Calculated properties

compound; space group; experiment; theory; formation energy from the elements [eV per atom]
Ag2In2GeSe6; No. 9; -; MS2; -0.33
C15 ZrFe2; No. 227; formation enthalpy = -75 kJ/mol; r2SCAN0; -0.16
monazite-type LaVO4; -; -; RPBE; -2.89
PbFCl-type BiOBr; -; formation enthalpy = -297 kJ/mol, or -1.03 eV/atom; r2SCANh; -1.22